DFT results

DFT-PBEsol run on MgLaZn [P-62m] finished: lowest optical phonon at the zone centre (negative if imaginary) = 72.85 cm⁻¹
DFT-r2SCAN run on Sc2S2Se [Immm] finished: lowest optical phonon at the zone centre (negative if imaginary) = 78.30 cm⁻¹, mean lattice thermal conductivity at 300 K = 10.35 W/(m K), mean lattice thermal conductivity at 300 K with a single isotope of each element = 10.49 W/(m K)
PET-OMAD-S (machine-learned potential) run on pyrite-type SiO2, at 1.5 GPa finished: lowest optical phonon at the zone centre (negative if imaginary) = 325.5 cm⁻¹
PBE0 run on K2NiF4-type Ca2SiO4, -1% biaxial strain parallel to (100) finished: lowest optical phonon at the zone centre (negative if imaginary) = 202.4 cm⁻¹
DFT-r2SCAN run on CaSr3S4 [P4/mmm] finished: lowest optical phonon at the zone centre (negative if imaginary) = 65.25 cm⁻¹
DFT-PBEsol run on Pd3Cu5 [Cmmm], uniaxial strain ε = +0.8% along [001] finished: lowest optical phonon at the zone centre (negative if imaginary) = 73.34 cm⁻¹
DFT (LDA) run on ZrAuGe2 [P4/mmm] finished: lowest optical phonon at the zone centre (negative if imaginary) = 80.56 cm⁻¹
DFT-HSE06 run on TaW2Mo5 [I4/mmm] finished: lowest optical phonon at the zone centre (negative if imaginary) = 123.5 cm⁻¹
PET-MAD-S 1.6 (machine-learned potential) run on In2AsSb [R3m] finished: lowest optical phonon at the zone centre (negative if imaginary) = 31.45 cm⁻¹
DFT-r2SCAN run on NiIn2 [P4/mmm] finished: lowest optical phonon at the zone centre (negative if imaginary) = 78.03 cm⁻¹
r²SCAN+D3(BJ)-ATM run on AgZnAsSe4 [I-4] finished: lowest optical phonon at the zone centre (negative if imaginary) = 45.88 cm⁻¹
DFT-r2SCAN run on Ca4AsS2Cl [I4/mmm] finished: lowest optical phonon at the zone centre (negative if imaginary) = 106.8 cm⁻¹, mean lattice thermal conductivity at 300 K = 9.390 W/(m K), lattice thermal conductivity across the c axis at 300 K = 10.92 W/(m K), lattice thermal conductivity along the c axis at 300 K = 6.322 W/(m K), mean lattice thermal conductivity at 300 K with a single isotope of each element = 9.617 W/(m K)